Computed values

Crystal, Symmetry, System, Functional, Remark, Result, experiment
Sr2IrNi, R3m, "neutral Sr vacancy (site 2 of 2), 28-atom cell", BEEF-vdW, -, DOS near EF (about ±0.4 eV) 1.180 states/eV per atom; near-EF spin polarization -13.42 %; total spin moment per cell 2.166 Bohr magnetons; maximum local spin moment 0.226 Bohr magnetons, -
NbPo2H, R3m, "two-dimensional crystal, 2 layers", r2SCAN+rVV10+SOC, -, E_vac − E_VBM 4.28 eV, -
TiCoGe2, P4/nmm, "(100) slab, 9.2 Å film", hybrid DFT (HSE06), -, vacuum work function 4.47 eV, -
MgAcReO6, P312, "(11-20) slab, 10.5 Å film", hybrid DFT (HSE06), -, E_vac − E_CBM 5.15 eV, -
triclinic CaGe2O5, -, "point defect Ga_Ge (site 1 of 3), 1 in 8", DFT (LDA), -, total spin moment per cell 1 Bohr magnetons; maximum local spin moment 0.298 Bohr magnetons, -
rock-salt CdS, Fm-3m, -, hybrid DFT (HSE06), -, computed largest spacing between adjacent energy levels near the Fermi level 1.243 eV; computed gap between the highest occupied and lowest unoccupied levels 1.243 eV, "CdS (hexagonal, P63mc): band gap = 2.42 eV"
CuBC4N4 (copper(I) tetracyanoborate), P-43m, "point defect Sc_Cu, 1 in 4", hybrid DFT (HSE06), -, computed largest spacing between adjacent energy levels near the Fermi level 3.192 eV; computed gap between the highest occupied and lowest unoccupied levels 0.924 eV; total spin moment per cell 2 Bohr magnetons; maximum local spin moment 0.616 Bohr magnetons, -
Hf3TiCrN4, Cm, -, PBEsol+DMFT, -, computed band gap 0.00 eV, -
RbZnP, P-6m2, "(11-20) surface, 8.1 Å film", DFT (r2SCAN), -, E_vac − E_CBM 1.83 eV, -
Mg2InVO6, R3, "neutral vanadium-on-In antisite, 40-atom cell", DFT (r2SCAN), -, total spin moment per cell 1.999 Bohr magnetons; maximum local spin moment 0.596 Bohr magnetons, -
SnSb2Te4, R-3m, "point defect As_Sn, 1 in 4", MACE-MPA-0 (machine-learned potential), doubtful: it includes the strain energy of another functional's geometry, substitution energy E_sub 0.90 eV, -
Ca2Au2Al, C2/c, -, PET-OMat-S (machine-learned potential), -, lowest zone-center optical phonon frequency (negative if imaginary) 44.45 cm-1, -
V3Ga2, P4/mbm, "(100) slab, 9.8 Å film", BEEF-vdW, -, vacuum work function 4.52 eV, -
Ti8In, I4/mmm, "(001) slab, 3.9 Å film", HISS, -, computed band gap 0.00 eV, -
ilmenite-type zinc metatitanate, -, "point defect Ir_Ti, 25% Ir", hybrid DFT (HSE06), "doubtful: the cells may be in different spin or electronic states, so their differences needn't come from the stated change", computed largest spacing between adjacent energy levels near the Fermi level 2.289 eV; computed gap between the highest occupied and lowest unoccupied levels 0.000 eV, undoped ZnTiO3 (R-3): band gap = 3.06 eV
Y2Sb, P4/nmm, "(100) slab, 11.0 Å film", DFT (r2SCAN), -, average nearest-neighbor distance 3.146 Å; z_max − z_min of the slab's atomic positions 9.522 Å; shortest interatomic contact 3.093 Å, -